Calculated properties

titanium silicide (Ti2Si3) (Fmmm) was studied in r2SCAN, from the optical spectrum, where its plasma frequency of the conduction electrons equals 2.46 eV.
Within r2SCAN, from the optical spectrum, intermetallic Ta2W5 (R-3m) is found to have a plasma frequency of the conduction electrons of 6.24 eV.
Within r2SCAN, from the optical spectrum, BaAl3Si (I4mm) is found to have a plasma frequency of the conduction electrons of 4.29 eV.
Within r2SCAN, from the optical spectrum, MgZr2Cu (P4mm) is found to have a plasma frequency of the conduction electrons of 3.82 eV.
strontium iridium oxide (Sr5Ir6O18) (Im-3) was studied in r2SCAN, from the optical spectrum, where its plasma frequency of the conduction electrons equals 0.84 eV.
intermetallic Sc7In3 (Immm) was studied in r2SCAN+rVV10, from the optical spectrum, where its plasma frequency of the conduction electrons equals 1.84 eV.
Within r2SCAN, from the optical spectrum, intermetallic Nb2AuAl3 (P63/mmc) is found to have a plasma frequency of the conduction electrons of 2.52 eV.
Within r2SCAN, from the optical spectrum, intermetallic CaScBi (I4/mmm) is found to have a plasma frequency of the conduction electrons of 2.25 eV.